Computed values

According to r²SCAN, La3BiO2 (space group I4/mmm) has a spectral bandwidth of optical hyperbolicity of 0.00 eV, a chroma in the L*a*b* color space of 16, a CIELAB lightness of 59, an a* of -4, a CIELAB b* of -16 and a minimum plasma energy over polarizations of 2.42 eV. According to r²SCAN0, CsZnGaF6 (space group Imma) has a net magnetic moment μ of 0.00 μB per atom. According to HSE06, Ca2NdTaO6 (space group P21, No. 4) (remark: 4f levels left out) has a calculated minimum direct band gap of 6.13 eV. According to r²SCAN+rVV10, Sb16Te3 (space group R-3m, No. 166) has a heat of formation of -0.03 eV per atom.